At the HSE06 (relaxed in HSE06) level, N on O's site in amorphous InGaZnO4 (cooled at 270 K/ps) (at an O site originally bonded to Zn at 1.93 Å, In at 2.06 Å, In at 2.13 Å) (remark: a learned potential made the glass; not checked against measurements, and a related check on crystals missed; the RPA puts such levels lower in energy; one site in one model; includes a lasting rearrangement of the glass) shows a transition level below conduction band (+1/-1) of 0.46 eV.